Computed values

The etch step (*Si)GeF3 + HF(g) → *SiH + GeF4(g) (HF breaking the last Ge-Si back bond; once the site has reacted with 2 F2) on Si0.5Ge0.5(100)-(2×1), with one F on each dimer atom (at a site where one Ge atom starts bonded to F at 1.70, F at 1.74, F at 1.75, Si at 2.38 Å, 1.22 nm² cell) was studied in ωB97M-V//r2SCAN+rVV10 with a CCSD(T) cluster correction (remark: not checked against measurements; one random arrangement of the alloy), where its adsorption energy before reaction (negative if bound) equals -0.30 eV, its overall reaction energy, separated reactants to separated products equals -0.03 eV, its reaction energy with products still adsorbed, relative to the separated reactants equals -0.52 eV and its E$_{des}$ of the gaseous product equals 0.49 eV. The reaction O-H* + Ru(EtCp)(dmpd) → O-Ru(EtCp)* + Hdmpd (first ligand exchange; dmpd = 2,4-dimethylpentadienyl) on hydroxylated α-cristobalite SiO$_2$(101) with 4.9 single silanols per nm² (lateral cell area of 1.63 nm²) was studied in RPBE//r2SCAN+rVV10 (remark: not checked against measurements), where its adsorption energy before reaction (negative if bound) equals 0.09 eV, its reaction energy ΔE, separated reactants → separated products equals 1.19 eV, its ΔE$_{rxn}$ from the separated reactants to the separated products, at the most favourable site found equals 1.22 eV, its energy change from separated reactants to products still adsorbed on the surface equals 1.10 eV and its product desorption energy equals 0.08 eV. The etch step (*Si)2CF2 + HF(g) → (*Si)CHF2 + *SiF (HF breaking the C-Si back bond; once the site has reacted with 1 F2; C in place of the reacting Si atom) on dimerized Si(100)-(2×1) with one terminal Si-F bond per dimer atom (1.18 nm² slab model) was studied in RPBE//r2SCAN+rVV10 (remark: not checked against measurements), where its reactant adsorption energy (negative if bound) equals 0.12 eV and its reaction energy from separated reactants to product equals -0.70 eV. The ligand transfer F* + Si(CH3)3(NMe2) → NMe2* + SiF(CH3)3, which hands NMe2 to a top Al atom (originally bonded to 3 O and 3 F) on fluorinated α-Al$_2$O$_3$(0001) with 15.3 F/nm² (A = 1.37 nm² per surface cell) was studied in r2SCAN+rVV10 (remark: not checked against measurements), where its adsorption energy before reaction (negative if bound) equals -0.49 eV and its ΔE (separated reactants → separated products, most stable surface structure found) equals 0.89 eV. The etch step (*N)2SiF2 + Cl2(g) → (*N)SiClF2 + *NCl (Cl2 breaking the Si-N back bond; once the site has reacted with 1 HF; the site also has a dative bond to *NH2) on β-Si$_3$N$_4$(0001) terminated with 6.0 NH$_2$/nm² and 6.0 NH/nm² (A = 1.50 nm² per surface cell) was studied in HSE06-D3(BJ)//r2SCAN+rVV10 (remark: not checked against measurements), where its adsorption energy before reaction (negative if bound) equals -0.42 eV and its reaction energy from the separated reactants to the product equals 0.70 eV. Within HSE06-D3(BJ)//r2SCAN+rVV10, the reaction GeH4(g) + Cl* → H* + GeH3Cl(g) (exchange with a surface group; the two bonds swap partners) at a surface Ge atom on Cl-passivated Ge(110) (lateral cell area of 1.36 nm²) (remark: not checked against measurements; includes the strain of a crowded layer) is found to have an adsorption energy before reaction (negative if bound) of -0.18 eV, a reaction energy ΔE, separated reactants → separated products of -0.33 eV and an energy change from separated reactants to products still adsorbed on the surface of 0.82 eV.